r2SCAN meta-GGA predicts that NaMgF3 (space group Pnma) has an energy required to separate the solid into free neutral atoms of 4.60 eV/atom.